First-principles data

DFT-PBEsol run on Ni5B2 in Cmmm finished: volume = 9 Å³ per atom